DFT results

InGaZnO4 in P2/m, S on O's site, with its cations ordered, on the O site with 2 Ga + 2 Zn neighbours at a mean 2.03 Å, net spin 0 μB at charge +2 and 1 μB at charge +1, in a metastable form at charge +2 / HSE06 (remark: one charge is never the lowest (negative U); a lower electronic state was found; one vibration describes it poorly; from an extrapolated curve; such barriers missed their lab check, and real ones can be far lower) / classical electron trapping barrier from configuration-coordinate potential energy curves, defect charge +2 before capture 0.18 eV / activation barrier for capture of an electron at charge +2, Marcus model 0.02 eV / Marcus activation energy for hole capture by the defect in charge state +1 0.22 eV